Task: estimate the GGA-PBEsol result for a Be substitutional on Si (site 2 of 2) in coesite (silicon dioxide) (1/8 substitution).
Answer: substitution energy 6.2 eV